First-principles data

Within dielectric-dependent range-separated hybrid r2SCAN, V_Sn in free-standing monolayer SnSe (puckered) (remark: a shallow level, mostly set by the cell's size; depends on the cell's size; one charge is never the lowest in HSE06 (negative U); such values missed their lab check) is found to have a (-2/-1) double acceptor level above the valence band of 0.83 eV, a (-2/-1) double acceptor level below the conduction band of 1.36 eV and an ε(-1/-2) − E_vac of -4.26 eV.